Within r²SCAN ΔSCF, an O atom (neighbours Ga at 1.89 Å (which has 5 O), In at 2.11 Å (4 O), In at 2.42 Å (6 O), In at 2.61 Å (6 O); 2.82 Å from the defect) at an O vacancy with one H 2.5 Å away (charge -1; as H on metal; the missing O was bonded to 2 In, 1 Ga and 1 Zn; the metals nearest to the vacant site are In at 1.8 Å, In at 1.9 Å, In at 2.7 Å, In at 3.3 Å and Ga at 3.6 Å) in a-InGaZnO (In:Ga:Zn = 5:1:3) (remark: not checked against measurements; a learned potential made the glass; it may ionize in a larger cell; metals trap two of the electrons, and in HSE06 such forms are almost never as stable as charge +1; without the cell's charged background, about 0.2 eV higher per unit of positive charge) is found to have an O 1s chemical shift in binding energy, referenced to the average of all O sites in the defect-free film of -1.11 eV.

An O atom (neighbours Zn at 2.01 Å (which has 4 O), Zn at 2.02 Å (4 O), In at 2.17 Å (5 O), In at 2.36 Å (5 O); 2.58 Å from the defect) at an O vacancy (charge +2; the missing O was bonded to 2 In and 2 Zn; nearest metals In at 2.4 Å, In at 2.5 Å, Zn at 2.5 Å, Zn at 2.9 Å and Zn at 2.9 Å) in amorphous In-Zn oxide (In:Zn = 1:3) was studied in HSE06 ΔSCF on r²SCAN geometries (remark: not checked against measurements; a learned potential made the glass; without the cell's charged background, about 0.2 eV higher per unit of positive charge), where its O 1s chemical shift in binding energy, referenced to the average of all O sites in the defect-free film equals 0.56 eV.

Within HSE06 ΔSCF on r²SCAN geometries, a hydroxyl's O at interstitial H (charge -1; with two electrons trapped on metals) in low-density amorphous structure of InGaZnO₄ at 5.24 grams per cubic centimetre (remark: a learned potential made the glass; without the cell's charged background, about 0.2 eV higher per unit of positive charge; some sites may ionize in a larger cell; some sites aren't minima in HSE06; most sites include a lasting rearrangement of the glass; most sites are probably less stable than at charge +1) is found to have an O 1s core-level binding energy shift relative to the O average in the defect-free film, averaged over the 7 sites bonded to 1 In and 1 Zn of 0.76 eV and an O 1s core-level binding energy shift relative to the O average in the defect-free film, averaged over the 4 sites bonded to 1 In and 2 Zn of 1.24 eV.

An O atom (bonded to 2 Hf at 2.03 to 2.04 Å and 1 Zn at 2.07 Å; 2.4 Å from the defect's centre; 1.5 Å into the amorphous HfO2 from the interface) at an O vacancy with added NH (charge 0; 0.1 Å into the amorphous In3GaZn2O8 from the interface) in a stack of a-HfO₂/a-In₃GaZn₂O₈ stack was studied in HSE06 ΔSCF (remark: atoms' shifts narrowly missed their lab check; one small model of the interface; a lower structure may be missing), where its O 1s binding energy shift with respect to the same atom without the defect equals -0.06 eV.

Within r²SCAN ΔSCF, an O atom (neighbours In at 2.03 Å (which has 5 O), In at 2.06 Å (5 O), In at 2.10 Å (5 O); 2.82 Å from the defect) at an O vacancy holding one H (charge +1; as H on metal; the missing O was bonded to 3 In; nearest metals In at 2.1 Å, In at 2.3 Å, In at 2.5 Å, Zn at 3.4 Å and In at 3.5 Å) in a-InGaZnO (In:Ga:Zn = 5:1:6) (remark: not checked against measurements; a learned potential made the glass; without the cell's charged background, about 0.2 eV higher per unit of positive charge) is found to have an O 1s chemical shift in binding energy, referenced to the average of all O sites in the defect-free film of -0.17 eV.

Within LAK ΔSCF on r²SCAN geometries, an O atom (of a hydroxyl; neighbours Ga at 1.85 Å (which has 4 O), Ga at 1.87 Å (4 O); H at 1.053 Å; 1.05 Å from the defect) at interstitial H (charge +1; as a hydroxyl; nearest metals Ga at 2.2 Å, Ga at 2.4 Å, Ga at 2.6 Å, Ga at 3.1 Å and Zn at 3.3 Å) in gallium zinc oxide (amorphous, 2 Ga per 1 Zn) (remark: a learned potential made the glass; without the cell's charged background, about 0.2 eV higher per unit of positive charge) is found to have an O 1s chemical shift in binding energy, referenced to the average of all O sites in the defect-free film of 1.23 eV.

An O atom (bonded to 2 Hf at 1.97 to 1.98 Å with an angle of 102°; 0.0 Å from the defect's centre; 1.2 Å into the amorphous HfO2 from the interface) at an O dangling bond (backed by two Hf) (charge -1; 1.2 Å into the amorphous HfO2 from the interface) in a stack of amorphous HfO₂/monolayer WS₂ stack was studied in r²SCAN ΔSCF on HSE06+D3(BJ) geometries (remark: atoms' shifts narrowly missed their lab check; one small model of the interface), where its O 1s binding energy shift relative to the average inside the defect-free amorphous HfO₂ equals -1.56 eV.

An O atom (bonded to 1 Ga at 1.84 Å, 1 Zn at 1.99 Å and 1 In at 2.15 Å; 2.0 Å from the defect's centre; 1.9 Å into the amorphous InGaZn4O7 from the interface) at a Zn vacancy with added H (charge -1; 1.4 Å into the amorphous InGaZn4O7 from the interface) in a stack of a-HfO₂/a-InGaZn₄O₇ stack was studied in PBEsol ΔSCF on HSE06 geometries (remark: atoms' shifts narrowly missed their lab check; one small model of the interface; includes a wider rearrangement of the stack; the passivant doesn't stay bonded at the defect), where its O 1s binding energy shift with respect to the same atom without the defect equals 0.22 eV, its O 1s chemical shift due to initial-state effects, relative to the same atom in the defect-free system equals 0.05 eV and its screening part of the defect-induced O 1s core-level shift (same atom, with vs. without the defect) equals 0.17 eV.

An O atom (bonded to 3 Hf at 2.00 to 2.15 Å; 2.8 Å from the defect's centre; 3.1 Å into the amorphous HfO2 from the electrode's outer plane) at interstitial N (0.9 Å outside the electrode's outer plane) in a stack of amorphous HfO2 between Pt(111) electrodes was studied in PBEsol ΔSCF on r²SCAN geometries (remark: atoms' shifts narrowly missed their lab check; one small model of the interface; the stack has a lower, rebuilt form), where its O 1s binding energy shift with respect to the same atom without the defect equals -0.03 eV, its O 1s chemical shift due to initial-state effects, relative to the same atom in the defect-free system equals -0.21 eV and its screening part of the defect-induced O 1s core-level shift (same atom, with vs. without the defect) equals 0.18 eV.

An O atom (in C9H21O3Ti; bonded to C and Ti; one of 2 alike) of the adsorbed product of the step O-H* + Ti(OiPr)4 → O-Ti(OiPr)3* + iPrOH on hydroxylated monoclinic HfO₂(1̄11) slab carrying 2.3 terminal OH groups, 2.3 bridging OH groups and 2.3 H₂O molecules per square nanometer of surface (adsorption density 0.76 nm⁻²) was studied in r²SCAN ΔSCF on r²SCAN+rVV10 geometries (remark: not checked against measurements; the product may have lower forms), where its ΔBE of O 1s with respect to O bonded to C and Ti in isolated gas-phase titanium tetraisopropoxide equals -0.57 eV, its initial-state part of the O 1s shift (relative to O bonded to C and Ti in gaseous Ti(OiPr)4) equals 0.51 eV and its final-state (screening) part of the O 1s shift (relative to O bonded to C and Ti in gaseous Ti(OiPr)4) equals -1.08 eV.

Within r²SCAN ΔSCF on HSE06 geometries, an O atom (bonded to 4 Hf at 2.09 to 2.26 Å; 2.5 Å from the defect's centre; 3.9 Å into the amorphous HfO2 from the interface) at an O vacancy (charge 0; 5.3 Å into the amorphous HfO2 from the interface) in a stack of HfO₂/Si(001) stack (remark: atoms' shifts narrowly missed their lab check; one small model of the interface) is found to have an O 1s binding energy shift with respect to the same atom without the defect of 0.05 eV.

Within RPBE ΔSCF on r²SCAN+rVV10 geometries, an O atom (in OH; bonded to H, and to 3 Rh of the surface) of the adsorbed product of the step H2O → OH* + H* (H2O dissociates at a bond to H) on clean (111) surface of rhodium (adsorption density 1.01 nm⁻²) (remark: not checked against measurements; the product may have lower forms) is found to have a work-function-corrected O 1s binding energy shift vs. O with 2 bonded H neighbours in H₂O vapour (Φ of the adsorbate-free surface added) of -3.69 eV.

Within r²SCAN ΔSCF on r²SCAN+rVV10 geometries, an O atom (bonded to H and C) of intact adsorbed acetic acid on pristine β-Si₃N₄(101̄0) (adsorption density 0.76 nm⁻²) (remark: not checked against measurements; at best metastable, as a reacted form is lower; a bond of the surface opens) is found to have an O 1s core-level shift with respect to the O atom bound to H and C in gaseous AcOH of -2.07 eV, a ΔE_IS(O 1s) relative to O bonded to H and C in gaseous AcOH of -0.62 eV and a final-state term of the O 1s core-level binding energy shift relative to the free AcOH molecule, O bonded to H and C of -1.45 eV.

An O atom (bonded to 4 Hf at 2.08 to 2.22 Å; 2.6 Å from the defect's centre; 2.4 Å into the monoclinic HfO2 from the interface) at an O vacancy (charge -2; 3.4 Å into the monoclinic HfO2 from the interface) in a stack of m-phase HfO₂(001) on an amorphous SiO₂ layer was studied in HSE06 ΔSCF (remark: atoms' shifts narrowly missed their lab check; one small model of the interface), where its shift in the oxygen 1s binding energy from its average in the interior of the monoclinic HfO₂ in the structure without the defect equals -0.07 eV.

An O atom (bonded to 3 Al at 1.81 to 1.92 Å; 2.6 Å from the defect's centre; 3.2 Å into the amorphous Al2O3 from the interface) at an O dangling bond (backed by two Al) with F in place of the O (charge 0; 2.0 Å into the amorphous Al2O3 from the interface) in a stack of amorphous Al₂O₃/monolayer MoS₂ stack was studied in HSE06 ΔSCF on HSE06+D3(BJ) geometries (remark: atoms' shifts narrowly missed their lab check; one small model of the interface), where its O 1s binding energy shift relative to the average inside the defect-free amorphous Al₂O₃ equals -0.88 eV.

Within r²SCAN ΔSCF on HSE06 geometries, an O atom (bonded to 3 Si at 1.78 to 1.82 Å; 4.5 Å from the defect's centre; 5.6 Å into the amorphous SiO2 from the interface) at an O vacancy (charge +2; 4.3 Å into the amorphous SiO2 from the interface) in a stack of SiO₂/GaN(11̄00) (remark: atoms' shifts narrowly missed their lab check; one small model of the interface; not converged with the cell's size) is found to have an O 1s binding energy shift relative to the average inside the defect-free amorphous SiO₂ of 2.89 eV.